{"compound": "trigonal Hf₂ZrSiC₄", "space_group": "P3m1, trigonal", "system": "neutral Hf-site vacancy (site 2 of 2), 32-atom cell, from the pure elements", "method": "r2SCAN+D3(BJ)+SOC", "defect formation enthalpy ΔHf [eV]": 9.06}
{"compound": "ScRh4Ga3", "space_group": "Pmmm", "system": "neutral C interstitial, 32-atom cell, from the pure elements", "method": "DFT (r2SCAN)", "defect formation enthalpy ΔHf [eV]": 3.49}
{"compound": "orthorhombic MgSn₂O₃", "space_group": "Pmmn, orthorhombic", "system": "neutral Mg-site vacancy, 24-atom cell, from the pure elements", "method": "SevenNet-l3i5+D3(BJ) (machine-learned potential)", "defect formation enthalpy ΔHf [eV]": 4.05}
{"compound": "monoclinic In₇As₂Sb₅", "space_group": "C2/m, monoclinic", "system": "neutral Sb on the As site, 42-atom cell, from the pure elements", "method": "MACE-MPA-0 (machine-learned potential)", "defect formation enthalpy ΔHf [eV]": 0.09}
{"compound": "monoclinic ordered Mg₀.₅Zn₀.₅Se", "space_group": "Cm, monoclinic", "system": "neutral Se-site vacancy (site 5 of 8), 32-atom cell, from the pure elements", "method": "optB86b-vdW", "remark": "doubtful: it includes the strain energy of another functional's geometry", "defect formation enthalpy ΔHf [eV]": 3.39}
{"compound": "LaPdBi2", "space_group": "C2/m", "system": "neutral Pd vacancy, 32-atom cell, from the pure elements", "method": "MACE-MPA-0 (machine-learned potential)", "defect formation enthalpy ΔHf [eV]": 0.83}
{"compound": "monoclinic HfTiV₈Si₆", "space_group": "C2, monoclinic", "system": "neutral Hf on the vanadium site, 32-atom cell, from the pure elements", "method": "r2SCAN+D3(BJ)-ATM", "remark": "doubtful: it includes the strain energy of another functional's geometry", "defect formation enthalpy ΔHf [eV]": 0.16}
{"compound": "monoclinic CoTeBr", "space_group": "C2/m, monoclinic", "system": "neutral Co on the Te site, 36-atom cell, from the pure elements", "method": "PET-OMat-S (machine-learned potential)", "remark": "doubtful: it includes the strain energy of another functional's geometry", "defect formation enthalpy ΔHf [eV]": 2.72}
{"compound": "tetragonal CrFe₂GaC", "space_group": "P4/mmm, tetragonal", "system": "neutral C-site vacancy, 30-atom cell, from the pure elements", "method": "DFT (PBEsol)", "defect formation enthalpy ΔHf [eV]": 0.88}
{"compound": "Nb2Mn3Ge", "space_group": "R-3m", "system": "neutral Ge vacancy, 24-atom cell, from the pure elements", "method": "mBEEF", "remark": "doubtful: it includes the strain energy of another functional's geometry", "defect formation enthalpy ΔHf [eV]": 3.79}
{"compound": "monoclinic La₈RuIrPt₂", "space_group": "P2/m, monoclinic", "system": "neutral Pt-site vacancy, 24-atom cell, from the pure elements", "method": "SOGGA", "remark": "doubtful: it includes the strain energy of another functional's geometry", "defect formation enthalpy ΔHf [eV]": 2.44}
{"compound": "hexagonal Ta₄NbVN₆", "space_group": "P-6, hexagonal", "system": "neutral vanadium on the Ta site (site 3 of 3), 36-atom cell, from the pure elements", "method": "hybrid DFT (HSE06)", "remark": "doubtful: it includes the strain energy of another functional's geometry", "defect formation enthalpy ΔHf [eV]": 1.03}
{"compound": "Th3Sb4", "space_group": "I-43d", "system": "neutral Sb vacancy, 28-atom cell, Sb-rich", "method": "DFT (r2SCAN)", "remark": "doubtful", "defect formation enthalpy ΔHf [eV]": 2.89}
{"compound": "tetragonal CaLa₄Te₅", "space_group": "I4/m, tetragonal", "system": "neutral interstitial Te, 30-atom cell, from the pure elements", "method": "DFT (r2SCAN)", "defect formation enthalpy ΔHf [eV]": 1.64}
{"compound": "tetragonal ordered CdS₀.₂Te₀.₈", "space_group": "I-4m2, tetragonal", "system": "neutral Cd-site vacancy (site 2 of 3), 30-atom cell, from the pure elements", "method": "DFT-LDA", "remark": "doubtful: it includes the strain energy of another functional's geometry", "defect formation enthalpy ΔHf [eV]": 2.82}
{"compound": "orthorhombic Mg₂Cd₂S₃Se", "space_group": "Cmmm, orthorhombic", "system": "neutral Cd-site vacancy, 32-atom cell, from the pure elements", "method": "DFT (r2SCAN)", "defect formation enthalpy ΔHf [eV]": 3.10}